Computed values

At the DFT (r2SCAN) level, potassium niobium fluoride (KNbF3) (Pm-3m) shows a maximum local magnetic moment of 1.51 μ_B, a magnetisation μ_0M of 0.00 T and a lowest energy among non-FM spin configurations, referenced to FM of -99 meV per magnetic atom.

According to hybrid DFT (HSE06), thallium hexafluoroantimonate (TlSbF6) (Fm-3m) has a calculated direct band gap of 5.81 eV.

According to DFT (PBE), aluminum vanadium oxide (Al2VO4) (Imma) has a maximum local magnetic moment of 1.96 μ_B, a magnetisation μ_0M of 0.50 T and a lowest energy among non-FM spin configurations, referenced to FM of 4 meV per magnetic atom.

At the r2SCAN+rVV10 level, cobalt manganese iodide (CoMnI) (F-43m) shows an E_form of 0.4 eV atom⁻¹.

At the DFT (r2SCAN) level, europium bismuth arsenide (Eu2BiAs) (P6_3/mmc) shows a maximum local magnetic moment of 6.66 μ_B, a magnetisation μ_0M of 0.00 T, a Fermi-level spin polarization magnitude of 0.0 % and a lowest energy among non-FM spin configurations, referenced to FM of -18 meV per magnetic atom.

According to DFT (PBE), NaYCl4 (P2/c) has a volume of 29 Å³/atom.

At the r2SCAN+U level, sodium lithium vanadium oxide (NaLiV2O4) (Amm2) shows a mass density of 4.13 g/cc.

According to DFT (PBE), cobalt vanadium oxide (Co2VO5) (P-1) has an E_form of -1.5 eV atom⁻¹.